[r2SCAN ΔSCF] GaInO4Zn (space group P2/m), Zn-on-Ga antisite, Ga and Zn ordered in rows, charge -1, atom: Ga with 5 O at 1.86 to 2.02 Å, 3.1 Å from the defect (remark: such values missed their lab check, which had only other elements): Ga 2p core-level shift relative to the perfect crystal = -0.59 eV, Ga 2p BE shift due to initial-state effects, relative to the perfect lattice = -0.59 eV, ΔEB(Ga 2p) due to final-state effects (vs. the pristine host) = 0.00 eV